Calculated properties

Formula; Symmetry; Functional; Heat of formation [eV per atom]; lab value
ZrTiO4; I41/amd; DFT-r2SCAN; -3.44; ZrTiO4 (Pbcn): formation enthalpy -2024.1 kJ/mol (298 K)